Calculated properties

Formula  Space group  Theory  Mixing enthalpy with respect to R3m ScAsO₃ and R3m ScSbO₃ [meV/atom]
Sc₂SbAsO₆  Pm  r2SCAN meta-GGA  3.135